First-principles data

formula; symmetry; case; method; remark; result
lithium copper arsenide (Li2CuAs); #225; -; DFT (PBEsol); -; volume 13.0 Å³/atom
ordered Ge0.25Si0.75O2; #5; P = 9 GPa; DFT (PBEsol); -; calculated smallest direct gap 4.710 eV
Sb2Se5Sn2; #8; +0.8% isotropic strain within the (001) plane; DFT (PBEsol); -; "longest distance from Se to its first shell of neighbours 3.141 Å; strain normal to the (001) plane -0.510 %"
GeHf2N4; Pm; -; DFT (PBE); doubtful; hole mass (harmonic mean over directions) 2.080 m_e